crystal	system	functional	remark	solution energy (taking up HF and NH3 and giving off H2O) [eV per N]	magnitude of the change in the vacuum-level step ΔE_vac due to doping [eV]
unsupported (-111) nanosheet comprising 6 cationic layers of m-HfO2 (P21/c)	bare, doped with 1 N for O and 1 F for O per 44 Å² cell, dopants in the middle layers	r²SCAN on r²SCAN+rVV10 geometries	not checked against measurements	1.781	0.13